First-principles data

Compound	Space group	System	Functional	Remark	Highest zone-center phonon [cm-1]
ScInN2	P4/mmm	+3.38% shear strain between [100] and [001]	MACE-MPA-0 (machine-learned potential)	without LO-TO splitting	466